DFT results

Task: estimate the r2SCAN with HSE06 band edges result for F on O's site in AgMoO2(PO4) in P21/c (site 4e at 0.04 0.16 0.76).
Answer: unpaired electrons (charge +1) 0.00 and unpaired electrons (charge 0) 1

Task: estimate the r2SCAN+rVV10 with HSE06 band edges result for As incorporated on the Se sublattice in GaSe in C2/m (crystallographic site 4i, (x, y, z) = (0.34, 0, 0.32)).
Answer: unpaired electrons (charge 0) 1 and unpaired electrons (charge -1) 0.00

Task: estimate the r2SCAN with HSE06 band edges result for Ta on Ge's site in GeTa2O6 in Cc.
Answer: unpaired electrons (charge +3) 0.00, unpaired electrons (charge +2) 1, unpaired electrons (charge 0) 1 and unpaired electrons (charge -1) 0.00

Task: estimate the r2SCAN with HSE06 band edges result for a Te antisite on the Zn site in Ca3Zn3Te2O12 garnet (remark: further charges may be stable).
Answer: unpaired electrons (charge +4) 0.00, unpaired electrons (charge +2) 0.00, unpaired electrons (charge +1) 1 and unpaired electrons (charge 0) 0.00

Q: What does r2SCAN with HSE06 band edges give for O incorporated on the P sublattice in defect zinc-blende Si3P4?
A: The unpaired electrons (charge +1) is 0.00, the unpaired electrons (charge 0) is 1 and the unpaired electrons (charge -1) is 0.00.

Q: What does r2SCAN with HSE06 band edges give for Mn incorporated on the Al sublattice in chalcopyrite AgAlSe2 (remark: further charges may be stable)?
A: The unpaired electrons (charge 0) is 4 and the unpaired electrons (charge -1) is 5.

Q: What does r2SCAN with HSE06 band edges give for Mn on Cu's site in LaCuSe2 in P21/c (remark: further charges may be stable)?
A: The unpaired electrons (charge +1) is 5 and the unpaired electrons (charge 0) is 4.

Q: What does r2SCAN with HSE06 band edges give for C incorporated on the N sublattice in Ag3NSeO3 in R3c?
A: The unpaired electrons (charge +1) is 2, the unpaired electrons (charge 0) is 1 and the unpaired electrons (charge -1) is 0.00.

Task: estimate the r2SCAN+rVV10 with HSE06 band edges result for an Ag self-interstitial in Ag3NbS4 in P-43m.
Answer: unpaired electrons (charge +1) 0.00 and unpaired electrons (charge 0) 1

Task: estimate the r2SCAN+rVV10 with HSE06 band edges result for a C vacancy in C14H12Ag2N8S2 in Aea2 (Wyckoff site 8b, x = 0.03, y = 0.22, z = 0.34).
Answer: unpaired electrons (charge +1) 1 and unpaired electrons (charge 0) 2

Q: What does r2SCAN+rVV10 with HSE06 band edges give for a Bi antisite on the S site in BiScS3 in P2_1/m (2e Wyckoff site, (x, y, z) = (0.73, 0.25, 0.97)) (remark: further charges may be stable)?
A: The unpaired electrons (charge +3) is 0.00, the unpaired electrons (charge 0) is 1 and the unpaired electrons (charge -1) is 0.00.

Task: estimate the r2SCAN+rVV10 with HSE06 band edges result for a vanadium self-interstitial in V2O5 in C2/m (remark: further charges may be stable).
Answer: unpaired electrons (charge +5) 0.00, unpaired electrons (charge +3) 2 and unpaired electrons (charge +2) 3

Task: estimate the r2SCAN+rVV10 with HSE06 band edges result for a Sn self-interstitial in alpha-SnS.
Answer: unpaired electrons (charge +4) 0.00, unpaired electrons (charge +3) 1, unpaired electrons (charge +2) 0.00, unpaired electrons (charge 0) 0.00 and unpaired electrons (charge -2) 0.00

Task: estimate the r2SCAN+rVV10 with HSE06 band edges result for O on P's site in CdIn4P4Se in R3m (site 3a at 0 0 0.05).
Answer: unpaired electrons (charge +1) 0.00 and unpaired electrons (charge 0) 1

Task: estimate the r2SCAN with HSE06 band edges result for B incorporated on the C sublattice in Cs2PtC2 in P-3m1 (remark: further charges may be stable).
Answer: unpaired electrons (charge 0) 1 and unpaired electrons (charge -1) 0.00

Q: What does r2SCAN with HSE06 band edges give for Zr incorporated on the Y sublattice in trigonal Y2O2S?
A: The unpaired electrons (charge +1) is 0.00, the unpaired electrons (charge 0) is 1 and the unpaired electrons (charge -1) is 0.00.

Task: estimate the r2SCAN with HSE06 band edges result for Cd incorporated on the Ag sublattice in SrAgAsO4 in Cmcm.
Answer: unpaired electrons (charge +1) 0.00, unpaired electrons (charge 0) 1 and unpaired electrons (charge -1) 0.00

Q: What does r2SCAN+rVV10 with HSE06 band edges give for Br incorporated on the Se sublattice in RbAgSe4 in P2_12_12_1 (4a (0.19, 0.86, 0.1))?
A: The unpaired electrons (charge +1) is 0.00, the unpaired electrons (charge 0) is 1 and the unpaired electrons (charge -1) is 0.00.

Q: What does r2SCAN with HSE06 band edges give for Nb incorporated on the Si sublattice in Si5O(PO4)6 in R-3 (Wyckoff site 6c, atomic coordinates 0, 0, 0.18)?
A: The unpaired electrons (charge +1) is 0.00, the unpaired electrons (charge 0) is 1, the unpaired electrons (charge -1) is 2, the unpaired electrons (charge -2) is 1 and the unpaired electrons (charge -3) is 2.

Q: What does r2SCAN with HSE06 band edges give for a La vacancy in La3AgSiS7 in P6_3 (remark: further charges may be stable)?
A: The unpaired electrons (charge +3) is 0.00, the unpaired electrons (charge +1) is 0.00, the unpaired electrons (charge -2) is 1 and the unpaired electrons (charge -3) is 0.00.

Task: estimate the r2SCAN with HSE06 band edges result for interstitial V in brannerite-type ZnV2O6 in C2/m (remark: further charges may be stable).
Answer: unpaired electrons (charge +5) 0.00, unpaired electrons (charge +4) 1, unpaired electrons (charge +3) 2, unpaired electrons (charge +2) 3 and unpaired electrons (charge +1) 2

Q: What does r2SCAN with HSE06 band edges give for Sb incorporated on the Te sublattice in BaPdTeO6 in P312?
A: The unpaired electrons (charge 0) is 1 and the unpaired electrons (charge -1) is 0.00.

Q: What does r2SCAN with HSE06 band edges give for Mg on Li's site in Li4Ca2MgSi2N6 in C2/m (remark: further charges may be stable)?
A: The unpaired electrons (charge +1) is 0.00 and the unpaired electrons (charge 0) is 1.

Task: estimate the r2SCAN+rVV10 with HSE06 band edges result for a Ba vacancy in Ba3Sn2P4 in P2_1/c (4e Wyckoff site, (x, y, z) = (0.23, 0.06, 0.55)) (remark: further charges may be stable).
Answer: unpaired electrons (charge +2) 0.00, unpaired electrons (charge +1) 1, unpaired electrons (charge 0) 0.00 and unpaired electrons (charge -2) 0.00

Q: What does r2SCAN with HSE06 band edges give for Ti incorporated on the Nb sublattice in Sr2NbN3 in C2/c?
A: The unpaired electrons (charge +3) is 0.00, the unpaired electrons (charge +2) is 1, the unpaired electrons (charge +1) is 0.00, the unpaired electrons (charge 0) is 1 and the unpaired electrons (charge -1) is 0.00.

Task: estimate the r2SCAN+rVV10 with HSE06 band edges result for N incorporated on the S sublattice in AgBiP2S6 in P-1 (crystallographic site 2i, (x, y, z) = (0.32, 0.3, 0.03)) (remark: further charges may be stable).
Answer: unpaired electrons (charge 0) 1 and unpaired electrons (charge -1) 0.00

Q: What does r2SCAN with HSE06 band edges give for Cd incorporated on the C sublattice in 4H-SiC in P6_3mc (Wyckoff site 2b, x = 1/3, y = 2/3, z = 0.44) (remark: further charges may be stable)?
A: The unpaired electrons (charge +4) is 0.00, the unpaired electrons (charge +3) is 1 and the unpaired electrons (charge -1) is 1.

Task: estimate the r2SCAN with HSE06 band edges result for Mg incorporated on the Al sublattice in alumotantite (AlTaO4).
Answer: unpaired electrons (charge +1) 0.00, unpaired electrons (charge 0) 1 and unpaired electrons (charge -1) 0.00

Task: estimate the r2SCAN with HSE06 band edges result for Mg incorporated on the Al sublattice in Ca3Al2O6 in I4/mmm (remark: further charges may be stable).
Answer: unpaired electrons (charge 0) 1 and unpaired electrons (charge -1) 0.00

Task: estimate the r2SCAN with HSE06 band edges result for an interstitial H atom in Na2Ga2GeO6 in C2/m (remark: further charges may be stable).
Answer: unpaired electrons (charge +1) 0.00 and unpaired electrons (charge 0) 1

Q: What does r2SCAN with HSE06 band edges give for C incorporated on the O sublattice in Bi2TeO6 in P2_1/c (4e Wyckoff site, (x, y, z) = (0.31, 0.15, 0.01))?
A: The unpaired electrons (charge +4) is 0.00, the unpaired electrons (charge +3) is 1, the unpaired electrons (charge +2) is 0.00, the unpaired electrons (charge +1) is 1 and the unpaired electrons (charge -2) is 0.00.

Q: What does r2SCAN with HSE06 band edges give for Si incorporated on the Ga sublattice in K2LiGaF6 in Fm-3m (remark: further charges may be stable)?
A: The unpaired electrons (charge +1) is 0.00 and the unpaired electrons (charge 0) is 1.